formation of [Ge(C₆H₄O₂)₂(OH)₂]²⁻ and 2 H₂O from [Ge(C₆H₄O₂)(OH)₄]²⁻ and C₆H₆O₂ in aqueous solution, ligand, in any protonation state: catecholate
functional: PBE0-D3(BJ)/SMD//B3LYP-D4 with no outer waters
remark: not checked against measurements, and ωB97M-V/SMD's mean absolute error on binding constants is 9.3 log units
logarithm of the equilibrium constant (log_10 K) at 25 °C: 11.4

loss of the neutral Me-amd ligand on electron-impact ionization of TiCl₃(Me-amd) vapor, giving TiCl₃⁺ and 2 e⁻, Me-amd: N,N'-dimethylacetamidinato
functional: r²SCAN-D4//ωB97X-D3(BJ)
remark: not checked against measurements
thermochemical threshold Eth(0 K): 12.30 eV